DFT results

Task: estimate the r2SCAN+rVV10 shifted to the HSE06 gap result for C<sub>9</sub>H<sub>10</sub> (space group P2<sub>1</sub>/c).
Answer: threshold energy for direct absorption of 1 per micrometer 4.09 eV, calculated E<sub>onset</sub> − E<sub>g</sub> 0.05 eV, threshold energy for direct absorption of 10 per micrometer 4.19 eV, direct optical absorption coefficient α at λ = 589 nm 0.00 per μm and limiting efficiency of a 0.5-micrometre-thick solar cell based on the direct absorption spectrum 0.0 %